First-principles data

Si dangling-bond trap with three C back-bonds near the nitridated SiO₂/4H-SiC interface on the polar faces, 0.7 Å into the 4H-SiC from interface 1, the Si face, (0001), of 4H-SiC against nitrided SiO2, total charge 0, reaction: Si-H + HF → Si-F + H2 by HSE06 + transition-state theory with a kT/h prefactor (remark: one path at one site in one model; the products have a lower arrangement; not checked against measurements) => log10 k_−1 (k_−1 in s⁻¹, reverse step, ZPE-corrected) at 125 °C -20.0, log10 k_−1 (k_−1 in s⁻¹, reverse step, ZPE-corrected) at 400 °C -6.3
Ru(0001) surface with a (2×2) overlayer of O in hcp hollows at 0.25 ML coverage, band of the antisymmetric C-H stretch of CH3 bonded to N (the lower in wavenumber of 2 such; 4 modes per cell) at the reacting site after the step Ti(NMe2)4 → Ti(NMe2)3* + NMe2*, 1.0 nm² cell by r2SCAN+rVV10 (remark: the product may have lower forms) => average length of the stretching bonds 1.102 Å, Cartesian force constant of the bonded pair projected onto the bond axis 27.1 eV/Å²
F in place of one Ni atom in the top plane of the ferromagnetic Ni(100) surface, F relaxes off the site by r2SCAN+rVV10 on rescaled rev-vdW-DF2 geometries (remark: the same calculation in rev-vdW-DF2 missed its lab check on pure metals) => E_sub (F from HF(g) − ½ H₂(g), Ni to FM bulk Ni) -0.61 eV, energy of segregation from the corresponding site 5.2 Å deep to this site (negative if favorable) -3.57 eV
SiO2 on the polar faces of GaN, O atom (bonded to 2 Si at 1.56 to 1.71 Å with an angle of 144°; 2.3 Å from the defect's centre; 4.7 Å into the amorphous SiO2 from the interface at the N face (000-1) of GaN) at an O vacancy (charge +2; 4.1 Å into the amorphous SiO2 from the interface at the N face (000-1) of GaN) in a stack by HSE06 ΔSCF (remark: atoms' shifts narrowly missed their lab check; one small model of the interface) => O 1s core-level shift relative to the same atom in the defect-free structure 2.98 eV
bulk diffusion of Al in fcc Ir by PBEsol (remark: the same calculation in r2SCAN missed its lab check) => E_m of the substitutional Al–Ir vacancy pair 2.60 eV
MoCl₄_ad on the Si termination of tetragonal MoSi₂(112) already bearing Mo adatoms at an areal density of 19.4 nm⁻², 1.24 nm² cell by r2SCAN+rVV10//rev-vdW-DF2 (remark: the same calculation in rev-vdW-DF2 missed its lab check on clean surfaces; an adsorbed state may be short-lived; it may split as it lands) => surface binding energy of the adsorbate, E_b (negative if bound) -7.98 eV
polar Pca2₁ phase of HfO₂ with 3.12 cat.% Y and 3.12 cat.% V, stress-free, one quasi-random Hf30YVO64 cell by r2SCAN => mean static k value at fixed strain 24.2, static dielectric constant along the long a axis at fixed strain 21.1, static relative permittivity ε_r along the b axis at constant strain 26.4, ε_33^S (static, polar axis c) 25.2
O₂ on OCH₃-functionalized α-cristobalite SiO₂(101) (4.9 OCH₃ per nm²), coverage 0.61 per nm², reacted: O2H (with H from the surface, on C) by ωB97M-V//r2SCAN+rVV10 (remark: not checked against measurements; other products may be lower) => reactive adsorption energy from the gas (negative if exothermic) -1.40 eV